Q: What does r2SCAN+rVV10 give for O-adsorbed Al(111) (θ = 29.0 O/nm², initially adsorbate-free surface) (A = 0.83 nm² per surface cell) (remark: a rebuilt layer, which a real surface needn't reach; from a provisional projection)?
A: The average back-bond ICOHP to Al before surface modification (bonds that stay intact, surface Al that receives 1 added O) is -1.90 eV and the bond-averaged ICOHP for intact back bonds from surface Al with 1 added O to neighboring Al, after modification is -2.09 eV.